Calculated properties

r2SCAN run on tetragonal ThHfO4 [I41/amd, no. 141] finished: atomic volume = 16.1 Å^3/atom
r2SCAN run on tetragonal ordered NaGa0.5Al0.5Te2 [I-42m, no. 121] finished: atomic volume = 29.3 Å^3/atom